| formula | space group | case | theory | result |
|---|---|---|---|---|
| ScZrCdB3 | P-3m1 | - | DFT-r2SCAN | formation energy per atom -0.79 eV per atom |
| tetragonal LaVO4 | I41/amd | neutral V vacancy, V-rich | DFT-r2SCAN | formation enthalpy 13.47 eV |